Computed values

VSe2 (P-6m2, no. 187), two-dimensional crystal, 3 layers by rVV10 -> average DOS within approximately ±0.2 eV of the Fermi level 0.299 states/eV per atom, spin polarization near E_F -63.57 %, max. atomic spin moment m_s 0.961 μB
BaZnSn2 (Cmcm, no. 63), (001) slab, 4.7 Å film by PET-MAD-S 1.6 (machine-learned potential) -> surface energy per unit area 0.61 J/m²
Zr2ScPt3Zn3 (Amm2) by PBEsol -> incompressibility 149 GPa
HfZr4C5 (I4/mmm, no. 139) by HSE06 -> average DOS within approximately ±0.4 eV of the Fermi level 0.097 states/eV per atom
VMn5Ga4 (P4/mmm), (110) surface, 4.0 Å film by r2SCAN (remark: doubtful: it includes the strain energy of another functional's geometry) -> surface energy per unit area 1.16 J/m²
CsK2OsO4 (I-4m2, no. 119) by r2SCAN -> average DOS within approximately ±0.2 eV of the Fermi level 0.671 states/eV per atom, spin polarization near E_F 100 %, max. atomic spin moment m_s 0.467 μB
Hf2Pt3Pd, (110) surface slab, about 7 Å thick, with Ni for the outermost Pd by HSE06 -> theoretical energy band gap 0.00 eV
PdNiCu2 (R-3m, no. 166), (10-10) slab, 6.7 Å film by r2SCAN -> average DOS within approximately ±0.2 eV of the Fermi level 0.713 states/eV per atom, spin polarization near E_F -43.81 %, max. atomic spin moment m_s 0.876 μB
SrCa3Zr4O12 (P-42m, no. 111) by rigid-ion Morse (force field) -> atomic volume 13.5 Å³ per atom
RbCrSnSe4 (Pm, no. 6), Ga_Sn center, 1 in 4 by r2SCAN+rVV10 -> cell spin magnetic moment 11 μB, max. atomic spin moment m_s 3.007 μB
HgZn4S2Te3 (Cm, no. 8), S_Te[0] center (next to 1 Hg and 3 Zn), 30-atom cell, from the pure elements by AM05 (remark: doubtful: it includes the strain energy of another functional's geometry) -> defect formation energy -0.58 eV
Au3AgZn4 (R-3m, no. 166), Vac_Au[0] center (14-fold site), 32-atom cell, from the pure elements by HSE06 (remark: doubtful: it includes the strain energy of another functional's geometry) -> defect formation energy 0.88 eV
CoNi3Cu10 (C2, no. 5) by HISS -> average DOS within approximately ±0.4 eV of the Fermi level 0.272 states/eV per atom, spin polarization near E_F -3.72 %, max. atomic spin moment m_s 1.950 μB
NbO (Pm-3m, no. 221), Co_Nb center, 1 in 12 by HSEsol -> average DOS within approximately ±0.4 eV of the Fermi level 0.259 states/eV per atom, spin polarization near E_F 9.62 %, cell spin magnetic moment 2.543 μB, max. atomic spin moment m_s 2.124 μB
Bi2Sb2S2TeSe3 (Cm, no. 8) by rev-vdW-DF2 (remark: doubtful) -> reciprocal of the direction-averaged inverse hole effective mass 0.758 mₑ
Sn5Ge5Si6 (P3m1, no. 156), Vac_Si[0] center (site 3 of 6), 48-atom cell, from the pure elements by PBEsol (remark: doubtful) -> defect formation energy -0.78 eV
MnFe2Co2 (Fmmm), (001) surface, 9.9 Å film by PBEsol -> magnetic moment per atom 1.74 μ_B/atom
Tl2ReCl6 (Fm-3m), Te substituting for Cl, 1 in 24 by HSE06 (remark: not the ground state; doubtful) -> cell spin magnetic moment 7 μB, max. atomic spin moment m_s 2.580 μB
NbCrPt14 (P-1, no. 2) by HSE06 (remark: doubtful: it includes the strain energy of another functional's geometry) -> E_f -0.33 eV/atom
LaRhSi2 (C2/c, no. 15) by r2SCAN -> unit cell dimension a 4.344 Å, b-axis length 16.95 Å, cell length c 4.202 Å
HfZrCGe (P-6m2, no. 187), W_Zr center, 1 in 8 by r2SCAN+SOC -> average DOS within approximately ±0.4 eV of the Fermi level 0.381 states/eV per atom
Ir2ZnGa (P4/mmm, no. 123), (110) slab, 6.4 Å film by TM (remark: doubtful: it includes the strain energy of another functional's geometry) -> surface energy per unit area 2.34 J/m²
Mg2BrI3 (Pm, no. 6), O_i[0] center, 24-atom cell, from the pure elements by MACE-MPA-0+D3(BJ) (machine-learned potential) -> defect formation energy -1.00 eV
CaAl2Si2 (P6_3/mmc, no. 194), Ge_Si center, 1 in 12 by r2SCAN -> average DOS within approximately ±0.4 eV of the Fermi level 0.143 states/eV per atom